DFT results

| compound | space group | system | measured | functional | remark | result |
|---|---|---|---|---|---|---|
| orthorhombic TiNiS2 | Imm2 | (0 1 0) surface plane, 16.9 Å film | - | DFT-r2SCAN | - | density of states within about 0.2 eV of the Fermi level 0.451 states/eV per atom |
| monoclinic TaNb2N3 | Cm | (0 1 0) surface plane, 7.3 Å film | - | DFT-PBEsol | - | density of states within about 0.2 eV of the Fermi level 0.557 states/eV per atom |
| tetragonal SrNi2As2 | I4/mmm | (1 0 1) surface plane, 7.7 Å film | - | DFT-PBE | - | density of states within about 0.2 eV of the Fermi level 0.569 states/eV per atom |
| hexagonal CoAg | P-6m2 | (11-20) surface plane, 6.7 Å film | - | DFT (LDA) | - | density of states within about 0.2 eV of the Fermi level 1.163 states/eV per atom; spin polarisation near the Fermi level -77.96 %; largest spin moment on one atom 1.756 μB |
| tetragonal RuCoGaAl | P4mm | (1 1 0) surface plane, 6.3 Å film | - | DFT-PBE | - | density of states within about 0.2 eV of the Fermi level 1.117 states/eV per atom |
| β-MnO2 | P42/mnm | (100) surface, 6.7 Å film | - | PW91 | not the ground state | density of states within about 0.2 eV of the Fermi level 0.340 states/eV per atom; spin polarisation near the Fermi level 99.55 %; largest spin moment on one atom 2.930 μB |
| AuPdSn2 | - | (11-20) film, about 8 Å thick, with Pb for the outermost Sn | - | DFT-PBEsol | - | density of states within about 0.2 eV of the Fermi level 0.662 states/eV per atom |
| ZrTiSi2 | P21/m | (100) surface, 10.3 Å film | - | DFT-r2SCAN | - | density of states within about 0.2 eV of the Fermi level 0.525 states/eV per atom |
| tetragonal ThRh2Si2 | I4/mmm | (1 0 0) surface plane, 4.1 Å film | - | DFT-r2SCAN | - | density of states within about 0.2 eV of the Fermi level 0.856 states/eV per atom |
| Heusler TiRu2Al | Fm-3m | (110) surface, 4.3 Å film | - | DFT-PBE | - | density of states within about 0.2 eV of the Fermi level 1.103 states/eV per atom |
| CoAl | - | film, in (110) orientation,, about 8 Å thick, with Pt for the outermost Al | - | DFT-PBEsol | - | density of states within about 0.2 eV of the Fermi level 1.124 states/eV per atom; spin polarisation near the Fermi level -52.88 %; largest spin moment on one atom 1.435 μB |
| W2Mo5 | C2/m | (001) surface, 10.3 Å film | - | DFT-r2SCAN | - | density of states within about 0.2 eV of the Fermi level 0.796 states/eV per atom |
| tetragonal CoNiSi4 | I4_1/amd | (1 1 0) surface plane, 7.6 Å film | - | DFT-PBEsol | - | density of states within about 0.2 eV of the Fermi level 0.380 states/eV per atom |
| α-Ca | - | (1 1 0) surface plane, 5.8 Å film | - | DFT-PBEsol | - | density of states within about 0.2 eV of the Fermi level 1.621 states/eV per atom |
| orthorhombic TiRuO4 | Cmmm | (0 1 0) surface plane, 6.7 Å film | - | DFT-r2SCAN | - | density of states within about 0.2 eV of the Fermi level 0.062 states/eV per atom; spin polarisation near the Fermi level -93.63 %; largest spin moment on one atom 1.004 μB |
| monoclinic WReS4 | Cm | 2D form, 2 layers | - | optB88-vdW | - | density of states within about 0.2 eV of the Fermi level 0.499 states/eV per atom |
| NiAs | - | film, in (10-10) orientation,, about 9 Å thick | - | DFT (LDA) | - | density of states within about 0.2 eV of the Fermi level 0.675 states/eV per atom |
| rock-salt HfC | Fm-3m | (0 0 1) surface plane, 16.3 Å film | - | DFT-PBE | - | density of states within about 0.2 eV of the Fermi level 0.126 states/eV per atom |
| tetragonal rutile VO2 | - | (0 0 1) surface plane, 4.3 Å film | - | DFT-PBE | - | density of states within about 0.2 eV of the Fermi level 0.353 states/eV per atom; spin polarisation near the Fermi level 98.69 %; largest spin moment on one atom 0.824 μB |
| tetragonal SrSi2 | - | - | - | DFT-PBE | - | density of states within about 0.2 eV of the Fermi level 0.310 states/eV per atom |
| delta-WN | P-6m2 | (11-20) surface plane, 7.2 Å film | - | DFT-PBE | - | density of states within about 0.2 eV of the Fermi level 0.614 states/eV per atom |
| PbSiGe2 | R3m | (11-20) surface, 8.5 Å film | - | DFT-PBE | doubtful | density of states within about 0.2 eV of the Fermi level 0.237 states/eV per atom |
| hexagonal CoFe | P-6m2 | - | CoFe (Pm-3m): ordered moment = 2.9 μB (for Fe, ordered alloy, neutron diffraction and magnetometer) | DFT-r2SCAN | - | density of states within about 0.2 eV of the Fermi level 1.149 states/eV per atom; mean Fermi velocity 2.815 10⁵ m/s; spin polarisation near the Fermi level -77.89 %; largest spin moment on one atom 2.798 μB |
| cubic FeIrAl2 | Fm-3m | (1 1 0) surface plane, 6.2 Å film | - | DFT-PBEsol | - | density of states within about 0.2 eV of the Fermi level 1.115 states/eV per atom; spin polarisation near the Fermi level -67.01 %; largest spin moment on one atom 1.981 μB |